{"formula": "Cu Σ5(210) STGB", "xc": "r2SCAN (our DFT code, on a learned potential's structure, transmission mesh ang: 130)", "area-specific resistance (ASR) [fΩ m²]": 0.138}
{"formula": "Σ7(123) GB of Mo containing two Mo vacancies (spacious site and tight site)", "xc": "r2SCAN (our DFT code, on a learned potential's structure)", "area-specific resistance (ASR) [fΩ m²]": 0.807}
{"formula": "Mo Σ5(310) GB with interstitial O (site 3) and with C and O substituting for Mo at the large- and small-volume sites, respectively", "xc": "r2SCAN (our DFT code, on a learned potential's structure, mesh ang: 28, transmission mesh ang: 130)", "area-specific resistance (ASR) [fΩ m²]": 2.467}
{"formula": "Σ3(111) W GB with S inserted in cavity 1", "xc": "r2SCAN (our DFT code, on a learned potential's structure, lead ang: 30, mesh ang: 30, transmission mesh ang: 130)", "area-specific resistance (ASR) [fΩ m²]": 1.770}
{"formula": "Σ3 (111) twin boundary in molybdenum with carbon replacing the host atom at the spacious site", "xc": "r2SCAN (CP2K, on a learned potential's structure, mesh ang: 28, transmission mesh ang: 130)", "area-specific resistance (ASR) [fΩ m²]": 1.178}
{"formula": "a Σ19(116) grain boundary in Cu with C in hole 1 and C for its roomy atom", "xc": "r2SCAN (our DFT code, on a learned potential's structure, mesh ang: 28, transmission mesh ang: 130)", "area-specific resistance (ASR) [fΩ m²]": 0.395}
{"formula": "a Σ9(221) grain boundary in Cu with S in hole 3", "xc": "r2SCAN (our DFT code, on a learned potential's structure, mesh ang: 28, transmission mesh ang: 130)", "area-specific resistance (ASR) [fΩ m²]": 0.771}
{"formula": "(10-12) GB in Ru with interstitial O at site 1 and with C and S substituting for Ru at the expanded and compressed sites, respectively", "xc": "r2SCAN (our DFT code, on a learned potential's structure)", "area-specific resistance (ASR) [fΩ m²]": 1.083}